Calculations on the gas-phase dissociation MeOCH2CH2OMe⁺ → CH3OCH2CH2OCH2 + H⁺ (parent molecule: 1,2-dimethoxyethane) with ωB97M-V//ωB97X-D3(BJ) (remark: not checked against measurements) yield a D(0 K) of 8.64 eV. With ωB97M-V//ωB97X-D3(BJ), we obtain for the gas-phase dissociation SnMe3(NHtBu)⁺ → SnMe2(NHtBu) + CH3⁺ (remark: not checked against measurements) a D(0 K) of 5.28 eV. With ωB97M-V//ωB97X-D3(BJ), we obtain for gas-phase elimination of an atomic iodine anion from CHBrI⁻ to leave CHBr (remark: not checked against measurements; a ground state's spin is unsure) a D(0 K) of 1.17 eV. With ωB97M-V//ωB97X-D3(BJ), we obtain for the gas-phase dissociation MoO2Br2⁻ → MoO2Br + Br⁻ (remark: not checked against measurements) a D(0 K) of 3.07 eV. Calculations on the gas-phase fragmentation of RhF₄⁺ to F⁺ and neutral RhF₃ with ωB97M-V//ωB97X-D3(BJ) (remark: not checked against measurements; a ground state's spin is unsure) yield a D(0 K) of 7.60 eV. Calculations on the gas-phase dissociation BMe2(PH3)⁻ → BMe2⁻ + PH3 with ωB97M-V//ωB97X-D3(BJ) (remark: not checked against measurements) yield a D(0 K) of 1.23 eV. With ωB97M-V//ωB97X-D3(BJ), we obtain for the gas-phase dissociation SeI2⁺ → SeI + I⁺ (remark: not checked against measurements) a D(0 K) of 3.16 eV. Calculations on LaCl₂I⁻(g) → LaClI⁻(g) + Cl(g) with ωB97M-V//ωB97X-D3(BJ) (remark: not checked against measurements) yield a D(0 K) of 5.55 eV. With ωB97M-V//ωB97X-D3(BJ), we obtain for the gas-phase fragmentation of WFCl₂⁺ to F⁺ and neutral WCl₂ (remark: not checked against measurements; a ground state's spin is unsure) a D(0 K) of 14.84 eV. With ωB97M-V//ωB97X-D3(BJ), we obtain for the gas-phase dissociation tBuCHO⁺ → CH3C(CH2)(CH3)CHO⁺ (rearranged) + H (parent molecule: 2,2-dimethylpropanal) (remark: not checked against measurements) a D(0 K) of 1.60 eV. With ωB97M-V//ωB97X-D3(BJ), we obtain for the gas-phase dissociation [(LiBr)2]⁻ (rearranged) → LiBr⁻ + LiBr (remark: not checked against measurements) a D(0 K) of 1.63 eV. Calculations on the gas-phase dissociation SbH2(tBu)⁻ → SbH2 + tBu⁻ with ωB97M-V//ωB97X-D3(BJ) (remark: not checked against measurements; the ion is at best metastable) yield a D(0 K) of 1.61 eV. Calculations on the gas-phase dissociation RuCpH(CO)2⁺ → RuCpH(CO)⁺ + CO with ωB97M-V//ωB97X-D3(BJ) (remark: not checked against measurements; far from the other functionals) yield a D(0 K) of 1.82 eV. Calculations on the gas-phase dissociation Mn(MeCp)(CO)⁺ → Mn(MeCp)⁺ + CO with ωB97M-V//ωB97X-D3(BJ) (remark: not checked against measurements) yield a D(0 K) of 1.16 eV. Calculations on the gas-phase dissociation n-C3F7OCF=CF2⁻ → CF3CF2CFOCFCF2⁻ + F (parent molecule: perfluoro(propyl vinyl ether)) with ωB97M-V//ωB97X-D3(BJ) (remark: not checked against measurements) yield a D(0 K) of 3.17 eV. With ωB97M-V//ωB97X-D3(BJ), we obtain for the gas-phase dissociation Sn(OH)(acac)⁻ → Sn(OH)⁻ + acac (acac: acetylacetonato) (remark: not checked against measurements) a D(0 K) of 3.67 eV. With ωB97M-V//ωB97X-D3(BJ), we obtain for removal of one neutral oxygen atom from CrO₂⁺ in vacuum to leave CrO⁺ (remark: not checked against measurements; unsure, as CCSD(T) disagrees; the double hybrid and the other functionals disagree) a D(0 K) of 3.20 eV. Calculations on SiFClBr₂⁻(g) → SiFClBr⁻(g) + Br(g) with ωB97M-V//ωB97X-D3(BJ) (remark: not checked against measurements) yield a D(0 K) of 1.95 eV. Calculations on the gas-phase dissociation W(CO)2(NH3)⁻ → W(CO)2⁻ + NH3 with ωB97M-V//ωB97X-D3(BJ) (remark: not checked against measurements; spin-contaminated) yield a D(0 K) of 0.60 eV. Calculations on the gas-phase dissociation Ta(OEt)2⁻ → Ta(OEt) + OEt⁻ with ωB97M-V//ωB97X-D3(BJ) (remark: not checked against measurements; a ground state's spin is unsure) yield a D(0 K) of 4.13 eV. With ωB97M-V//ωB97X-D3(BJ), we obtain for the gas-phase dissociation CoCp(PH3)⁺ → Co(PH3) + Cp⁺ (remark: not checked against measurements; a ground state's spin is unsure) a D(0 K) of 5.97 eV. Calculations on the gas-phase dissociation InMe(NEtMe)⁻ → In(NEtMe) + CH3⁻ with ωB97M-V//ωB97X-D3(BJ) (remark: not checked against measurements) yield a D(0 K) of 2.37 eV. Calculations on the gas-phase dissociation SiFCl2Br⁺ → SiFClBr⁺ + Cl with ωB97M-V//ωB97X-D3(BJ) (remark: not checked against measurements) yield a D(0 K) of 1.73 eV. Calculations on removal of one neutral hydrogen atom from SnH₃Cl⁺ in vacuum to leave SnH₂Cl⁺ with ωB97M-V//ωB97X-D3(BJ) (remark: not checked against measurements) yield a D(0 K) of 0.30 eV. Calculations on the gas-phase dissociation ZrCp(NMe2)3⁻ → ZrCp(NMe2)2 + NMe2⁻ with ωB97M-V//ωB97X-D3(BJ) (remark: not checked against measurements; the ion is at best metastable) yield a D(0 K) of 2.89 eV. With ωB97M-V//ωB97X-D3(BJ), we obtain for the gas-phase dissociation GaH2(NMe3)⁻ → GaH(NMe3) + H⁻ (remark: not checked against measurements) a D(0 K) of 1.74 eV. Calculations on the gas-phase fragmentation of MoF₅⁺ to F⁺ and neutral MoF₄ with ωB97M-V//ωB97X-D3(BJ) (remark: not checked against measurements) yield a D(0 K) of 11.15 eV. With ωB97M-V//ωB97X-D3(BJ), we obtain for the gas-phase dissociation Ni(CO)3(N2)⁺ → Ni(CO)3 + N2⁺ (remark: not checked against measurements; far from the other functionals; the double hybrid and the other functionals disagree) a D(0 K) of 8.75 eV. With ωB97M-V//ωB97X-D3(BJ), we obtain for the gas-phase dissociation SnF4(NH3)⁻ → SnF3(NH3)⁻ (as loosely held pieces) + F (remark: not checked against measurements) a D(0 K) of 2.69 eV. With ωB97M-V//ωB97X-D3(BJ), we obtain for the gas-phase dissociation SiMe2I2⁻ → SiMe2I⁻ + I (remark: not checked against measurements) a D(0 K) of 2.11 eV. With ωB97M-V//ωB97X-D3(BJ), we obtain for the gas-phase dissociation Ru(dmbd)(CO)2⁺ → Ru(dmbd)(CO) + CO⁺ (dmbd: 2,3-dimethylbutadiene) (remark: not checked against measurements) a D(0 K) of 9.25 eV. With ωB97M-V//ωB97X-D3(BJ), we obtain for the gas-phase dissociation WH2Cl⁺ → WH2⁺ (rearranged) + Cl (remark: not checked against measurements) a D(0 K) of 4.39 eV.